- F₆RbSnTl [No. 156], (11-20) surface, 12.4 Å thick: PET-OMAD-S (machine-learned potential) γ_surf 0.2 J/m²
- Zr3CN2 [Immm]: DFT-PBEsol density of states within about 0.2 eV of the Fermi energy 0.293 states/eV per atom
- zinc-blende boron arsenide, neutral missing As atom (v_{As}), in the boron-rich limit, using a cell of 54 atoms: SevenNet-0+D3(BJ) (machine-learned potential) E_f 4.4 eV
- Li₇Sn₂ [No. 65], neutral missing Sn atom (v_{Sn}) (next to 14 Li), in the lithium-rich limit, using a cell of 36 atoms: PET-OMat-S (machine-learned potential) E_f 0.7 eV
- Cl₃IK₄ [No. 221]: DFT-PBEsol directional harmonic mean hole mass ⟨1/mh*⟩⁻¹ 1.231 m₀, G_Hill 8.43 GPa, aggregate Young's modulus Y (VRH) 21.49 GPa, maximum zone-centre vibrational frequency of the computational cell 177.4 1/cm, alloy formation enthalpy from the Fm-3m parent compounds KI and KCl 44.85 meV atom⁻¹, Poisson's ratio (Voigt–Reuss–Hill average) 0.274
- wolframite-type scandium tantalate: MACE-MPA-0 (machine-learned potential) formation enthalpy -3.4 eV atom⁻¹
- Al₄LaTi [No. 191], (11-20) surface, 6.7 Å thick: DFT-PBEsol average nearest-neighbor distance 2.738 Å, extent of the slab's atomic coordinates along the surface normal 4.636 Å, closest atom–atom distance 2.584 Å
- CdI2-type zirconium ditelluride, Bi dopant on a Te site (Bi_{Te}), sublattice concentration 1/18: PBE+D3(BJ) substitution energy 1.4 eV
- tricobalt boride [No. 62], (100) surface, 7.6 Å thick: DFT-PBEsol γ_surf 3.2 J/m²
- GaInPSb [No. 156], (11-20) surface, 4.2 Å thick: DFT-PBE CBM depth below vacuum 3.8 eV
- AlGaO₃ [No. 161]: DFT-PBE static k value 13
- BaAlSiH [P3m1], (11-20) surface, 10.8 Å film: DFT-PBEsol theoretical lowest direct bandgap 0.718 eV
- AlB₃Cr [No. 8], Ge dopant on a B site (Ge_{B}) (site 2 of 3), sublattice concentration 1/18: DFT-PBEsol cell parameter a 7.440 Å, lattice constant b 2.968 Å, c lattice constant 4.811 Å, ⟨dNN⟩ (dopant site, 3-fold coordination) 2.046 Å, volume change per atom 4.160 %
- K2HgO2 [I4/mmm], (110) surface, 8.3 Å film: TPSS (remark: doubtful: it includes the strain energy of another functional's geometry) γ_surf 0.1 J/m²
- Al₂As₃Ga₂Sb [No. 5], Si dopant on an Al site (Si_{Al}) (next to 4 As), sublattice concentration 1/12: DFT-PBEsol substitution energy 1.7 eV
- Sb8Se6Te3S3, sheet: DFT-PBE (remark: doubtful) CBM depth below vacuum 4.2 eV
- wurtzite aluminum phosphide, (11-20) surface, 7.7 Å thick: hybrid DFT (HSE06) CBM depth below vacuum 3.8 eV
- SnPbSSe [P3m1], (11-20) surface, 4.1 Å film: DFT-PBEsol CBM depth below vacuum 3.5 eV
- S₄SnZr [No. 164], As dopant on a S site (As_{S}) (site 2 of 4), sublattice concentration 1/24: PBE+D3(BJ) substitution energy 2.1 eV
- BGaP₂ [No. 160], Si dopant on a B site (Si_{B}), +1% biaxial strain in the (0001) plane (cubic {111}), 14.3% Si substitution: PW91 theoretical energy separation between the highest filled and lowest empty states 0.000 eV
- Bi₂Nb₃Ti₃ [No. 155], (10-10) surface, 8.7 Å thick: DFT (r2SCAN) density of states within about 0.2 eV of the Fermi energy 0.957 states/eV per atom
- Al₂Bi₃Ga₃O₁₂ [No. 146]: DFT-PBE cell volume per atom 14 Å3/atom
- GaInSe₂ [No. 123], Sb dopant on a Se site (Sb_{Se}) (next to 4 Ga and 2 In), sublattice concentration 1/16: DFT (LDA) density of states within about 0.4 eV of the Fermi energy 0.398 states/eV per atom
- AlB₂P₂Sb [No. 156], (11-20) surface, 7.2 Å thick: HSE06@PBE theoretical lowest direct bandgap 1.324 eV
- mercury [No. 191], (11-20) surface, 11.2 Å thick: DFT-PBEsol theoretical electronic band gap 0.0 eV; vs experiment: bulk Hg (solid, R-3m): band gap 0 eV (a metal, no gap)
- ferroelectric orthorhombic zirconia, (010) surface, 5.1 Å thick: HSE06@PBE theoretical electronic band gap 5.0 eV; vs experiment: bulk ZrO2 (phase not stated): band gap 5.8 eV (indirect)
- Ge₂S₃Se, P dopant on a S site (P_{S}) (site 1 of 3) in a sheet, with 8.33% phosphorus: DFT-PBE (remark: doubtful) work function φ 5.9 eV
- niobium indium carbide MAX phase: DFT-PBE cell parameter a 3.190 Å, c lattice constant 14.49 Å; vs experiment: a = 3.17, c = 14.37 Å
- HfSe [No. 187], (11-20) surface, 5.2 Å thick: rSCAN (remark: doubtful) density of states within about 0.2 eV of the Fermi energy 0.758 states/eV per atom
- MgSe₂Zn [No. 156], (11-20) surface, 8.2 Å thick: DFT-PBE (remark: doubtful: it includes the strain energy of another functional's geometry) γ_surf 0.3 J/m²
- B2 CuPd, Mn dopant on a Cu site (Mn_{Cu}), sublattice concentration 1/16: DFT-PBEsol total magnetic moment per cell 4.561 μ_B, maximum spin magnetic moment on a single atom 3.726 μ_B
- α-tin [No. 227], (001) surface, hydrogen-terminated film, 13.1 Å thick: DFT-PBEsol nucleus-to-nucleus film thickness excluding hydrogen atoms 11.30 Å, d_min (non-H atoms only) 2.807 Å